{"compound": "orthorhombic tantalum pentoxide", "space_group": "Pmmn", "method": "LDA", "energy difference ΔE with respect to the I4/mmm phase [meV/atom]": -187.3}